Simulation summary

| formula | symmetry | method | reflectance (λ = 450 nm) [%] | reflectance (λ = 550 nm) [%] | reflectance (λ = 633 nm) [%] | reflectance (λ = 650 nm) [%] |
|---|---|---|---|---|---|---|
| Sn5Se4S | I4/mmm | r²SCAN+rVV10 | 68 | 62 | 60 | 60 |
| Y2NiRh3Ga4 | P-4m2 | DFT-r2SCAN | 55 | 55 | 56 | 57 |
| YSc3Zn2 | Pmc2_1 | DFT-r2SCAN | 51 | 52 | 58 | 58 |
| MgPt2Sn2 | Pmmn | DFT-r2SCAN | 48 | 60 | 64 | 65 |
| CuAmOSe | P4/nmm | DFT-r2SCAN | 31 | 25 | 21 | 20 |
| TaNb6In | Pm-3 | DFT-r2SCAN | 58 | 61 | 62 | 62 |
| Zr8In | I4/mmm | DFT-r2SCAN | 53 | 55 | 59 | 60 |
| TiMoB2 | Pmc2_1 | DFT-r2SCAN | 47 | 52 | 56 | 56 |
| Pd4Zn3In | R-3m | DFT-r2SCAN | 46 | 52 | 69 | 72 |
| Ag2ZnAl | P4/mmm | DFT-r2SCAN | 67 | 66 | 65 | 65 |
| Ti5Ga2Si2 | Cmce | DFT-r2SCAN | 48 | 51 | 52 | 52 |
| NiSn2 | Fm-3m | DFT-r2SCAN | 55 | 68 | 70 | 68 |
| Au3In2Sn | Immm | DFT-r2SCAN | 85 | 84 | 83 | 82 |
| Ni9Zn2Ge | P4/mmm | DFT-r2SCAN | 62 | 67 | 67 | 68 |
| Y3ScTe4 | Cmmm | r²SCAN+rVV10 | 13 | 20 | 44 | 48 |
| Cs2Hg2SnCl4 | I4/mmm | r²SCAN+rVV10 | 19 | 41 | 42 | 42 |
| SrNiP | P213 | DFT-r2SCAN | 43 | 41 | 46 | 49 |
| MnRh2Ir5 | I4/mmm | DFT-r2SCAN | 71 | 73 | 75 | 75 |
| CeCr2Al20 | Fd-3m | DFT-r2SCAN | 62 | 68 | 70 | 70 |
| Hf6CoP2 | P-62m | DFT-r2SCAN | 49 | 50 | 58 | 58 |
| Zr6TaZn5 | Immm | DFT-r2SCAN | 54 | 54 | 53 | 53 |
| VMoB4 | Immm | DFT-r2SCAN | 53 | 67 | 74 | 75 |
| NbNiSe5 | Cmcm | r²SCAN+rVV10 | 36 | 47 | 49 | 49 |
| La2YTe3 | Immm | r²SCAN+rVV10 | 12 | 20 | 31 | 32 |